electron-induced fragmentation of a free Ta(OH) molecule into a singly charged tantalum cation, neutral OH and 2 outgoing electrons by ωB97M-V//ωB97X-D3(BJ) (remark: not checked against measurements; an atom's spin-orbit lowering may be too small) → thermodynamic threshold energy at 0 K 12.39 eV
Ge-site-doped SiGe (F-43m) with 8.7×10²⁰ Ga atoms per cm³ (3.7% of that sublattice), ordered alloy, periodic dopants in charge state q = 0, undoped lattice parameters from r2SCAN, w/o SOC by r2SCAN (remark: not checked against measurements) → rigid-band EV − EF of the undoped host at the same hole density 0.328 eV, density of states at the Fermi energy for a rigid-band model of the pristine host with equal hole density 4.3e+21 per eV per cm³
amorphous HfO2 with 6.7 OH per nm², reaction GeH4 → GeH3* + H*, 1.19 nm² cell, gas at 10 Pa by transition-state theory on optB88-vdW//r2SCAN+rVV10 (remark: r2SCAN+rVV10 missed its lab check on sticking probabilities; one patch of a glass that a learned potential made; the product can fall back, so it assumes a further step that takes 1 s; the product is barely a minimum; with estimated vibrations) → log10 of the net rate per site in s⁻¹ at 150 °C, for this reaction in the absence of competing ones -25.7, log10 of the net rate per site in s⁻¹ at 250 °C, for this reaction in the absence of competing ones -23.3, log10 of the net rate per site in s⁻¹ at 350 °C, for this reaction in the absence of competing ones -21.8, log10 of the net rate per site in s⁻¹ at 450 °C, for this reaction in the absence of competing ones -20.6
Si–H bond oxidation in SiH3-H by aqueous HO2⁻, stepwise oxidation mechanism, 3 additional explicit waters, etchant concentration 1 mol/L by PBE0-D3(BJ)/SMD//B3LYP-D4 (remark: this method missed its lab check) → G(reactant complex) − G(separated reactants) at 25 °C 13.8 kJ mol⁻¹, activation free energy from the separated reactants to the first transition state (Si–O bond formation) at 25 °C 34.8 kJ mol⁻¹, ΔG of the adduct intermediate with respect to the separate reactants at 25 °C 21.1 kJ mol⁻¹, ΔG(25 °C) for separated reactants → TS2 (Si–H and O–O cleavage with H–O formation and H transfer) 67.0 kJ mol⁻¹, G(product complex) − G(separated reactants) at 25 °C -416.3 kJ mol⁻¹
amorphous In-Ga-Zn oxide (In:Ga:Zn = 3:1:1), O atom (of a hydroxyl; neighbours Zn at 2.12 Å (which has 4 O), In at 2.20 Å (5 O), In at 2.27 Å (4 O); H at 0.985 Å; 0.99 Å from the defect) at interstitial H (charge -1; as a hydroxyl; nearest metals In at 2.5 Å, Zn at 2.7 Å, In at 2.7 Å, In at 2.8 Å and Zn at 3.1 Å) by LAK ΔSCF on r2SCAN geometries (remark: a learned potential made the glass; it may ionize in a larger cell; metals trap two of the electrons, and in HSE06 such forms are almost never as stable as charge +1; without the cell's charged background, about 0.2 eV higher per unit of positive charge) → O 1s BE shift vs. mean O BE of the defect-free film 1.42 eV
gaseous BMe3(NMe3), name: trimethyl(trimethylamine)boron by ωB97X-D3(BJ) → ZPE correction 6.585 eV
amorphous InGaZnO4 quenched at 3 K/ps, In atom (neighbours O at 2.11, 2.16, 2.17 and 2.25 Å; nearest metal Zn at 2.90 Å; 4.98 Å from the defect) with the most spin in its sphere at an O vacancy holding one H (charge 0; as H on metal; the missing O was bonded to 1 In, 1 Ga and 1 Zn; nearest metals Zn at 1.7 Å, In at 2.0 Å, Ga at 2.4 Å, Ga at 3.4 Å and Ga at 3.6 Å) by r2SCAN (remark: a learned potential made the glass; this form is never the stable one in HSE06) → local s spin magnetization inside the PAW sphere 0.075 electrons, p-orbital spin population in the atom's PAW sphere 0.054 electrons, d-orbital spin population in the atom's PAW sphere 0.014 electrons
gas-phase reaction Ti(iBu)(OMe)3 → Ti(OMe)3 + iBu by CCSD(T)//PBE0-D3(BJ) → bond-breaking enthalpy at 298 K 236.9 kJ mol⁻¹